At the r2SCAN level, La2Ru2Ir2As3P (C2) shows a heat of formation of -0.92 eV/atom. According to SG4, the (101) face of linzhiite (iron disilicide) (7.1 Å thick layer) (remark: doubtful: it includes the strain energy of another functional's geometry) has a surface energy per unit area of 2.02 J m-2. At the HSE06+D3 level, Te<sub>2</sub>O<sub>3</sub>Cl<sub>2</sub> (P-1, #2) shows a volume per atom of 21.3 A^3/atom. According to r2SCAN+SOC, a neutral Bi antisite on the Sc site (next to 1 As, 2 Bi and 3 Sb) in Sc<sub>4</sub>AsSb<sub>2</sub>Bi (P2/m, #10) (calculated in a cell of 32 atoms) has a density of states N(E) averaged over approximately E<sub>F</sub> ± 0.4 eV of 0.190 states/eV per atom. At the PET-OMat-S (machine-learned potential) level, Ta<sub>4</sub>W<sub>2</sub>Mo<sub>3</sub> (P-3m1, #164) shows an elastic stiffness coefficient c<sub>44</sub> of 88.54 GPa and an isotropic Poisson ratio (VRH) of 0.349. At the r2SCAN level, the (11-20) face of CaCoNi<sub>2</sub>Ga<sub>4</sub> (R-3m, #166) (8.0 Å thick layer) shows a surface energy per unit area of 1.28 J m-2. At the PBEsol level, an Ag atom occupying an In lattice site in Hf<sub>6</sub>RuIn<sub>2</sub> (P-62m, #189) (1 in every 6 substituted) shows a substitution energy E<sub>sub</sub> of 0.99 eV. At the PBEsol level, HfAg<sub>3</sub> (P4/nmm, #129) shows a volume per atom of 17.9 A^3/atom. At the HSE06 level, the (010) face of CoTiRhSe<sub>4</sub> (Cm, #8) (5.2 Å thick layer) shows a maximum site-projected spin moment of 2.223 μB. At the r2SCAN level, the (10-10) surface of Y2ZrIr3 (P63/mmc) (4.9 Å film) shows a surface energy per unit area of 1.87 J m-2. According to r2SCAN, a Pb atom occupying an As lattice site in Y<sub>5</sub>As<sub>3</sub> (P-31m, #162) (1 in every 18 substituted) has a density of states N(E) averaged over approximately E<sub>F</sub> ± 0.4 eV of 0.669 states/eV per atom. At the HSE12s level, the (11-20) surface of MgCuAs (P3m1) (8.2 Å film) shows a computed lowest direct bandgap of 0.570 eV. According to r2SCAN+SOC, the (101) surface of U2N2Te (I4/mmm) (7.3 Å film) has a magnetic moment of 0.76 μB per atom. According to PBEsol, Y<sub>5</sub>IrRhO<sub>12</sub> (C2, #5) has a volume per atom of 12.9 A^3/atom. According to r2SCAN, a Zn atom occupying a Si lattice site in CaRh<sub>2</sub>GaSi (I4mm, #107) (1 in every 5 substituted) has a density of states N(E) averaged over approximately E<sub>F</sub> ± 0.4 eV of 0.383 states/eV per atom. At the r2SCAN level, the (101) face of Ti<sub>2</sub>MoGe<sub>2</sub> (P4/mbm, #127) (12.3 Å thick layer) shows a surface energy per unit area of 2.19 J m-2. At the PBEsol level, a neutral C vacancy (site 1 of 2) in Hf8C3N3 (P-1) (28-atom cell, from the pure elements) shows a defect formation enthalpy ΔH<sub>f</sub> of 1.67 eV. According to HSE06, LaPu<sub>2</sub>B<sub>6</sub>C<sub>3</sub> (R-3m, #166) (remark: not the ground state; doubtful: it includes the strain energy of another functional's geometry) has a formation energy referenced to the R-3m phases of PuB<sub>2</sub>C and LaB<sub>2</sub>C of -19.39 meV/atom. According to MACE-MPA-0+D3(BJ) (machine-learned potential), a neutral Rb interstitial in Rb2PdH6 (Fm-3m) (36-atom cell, from the pure elements) has a defect formation enthalpy ΔH<sub>f</sub> of -0.47 eV. According to HSE06, a Cd atom occupying a Zn lattice site in AgCuZnGeTe<sub>4</sub> (I-4, #82) (1 in every 5 substituted) (remark: doubtful: it includes the strain energy of another functional's geometry) has a substitution energy E<sub>sub</sub> of -0.04 eV. At the PBEsol level, CoIr<sub>3</sub>Sb<sub>4</sub>P<sub>4</sub> (P1, #1) shows a heat of formation of -0.55 eV/atom. According to PBEsol, V<sub>2</sub>CrCo (P4/mmm, #123) has an elastic stiffness coefficient c<sub>12</sub> of 168.1 GPa, an elastic stiffness coefficient c<sub>13</sub> of 152.5 GPa, an elastic stiffness coefficient c<sub>33</sub> of 390.3 GPa, an elastic stiffness coefficient c<sub>44</sub> of 63.04 GPa, a maximum site-projected spin moment of 0.740 μB and an isotropic Poisson ratio (VRH) of 0.347. At the r2SCAN level, the (0001) face of Ti<sub>3</sub>AsSe<sub>3</sub> (P6<sub>3</sub>/m, #176) (7.0 Å thick layer) shows a surface energy per unit area of 0.93 J m-2. According to PBEsol, a neutral missing Ca atom in CaMg<sub>2</sub>S<sub>3</sub> (Immm, #71) (supercell size: 30 atoms, reference: pure elements) (remark: doubtful) has a defect formation enthalpy ΔH<sub>f</sub> of 6.98 eV.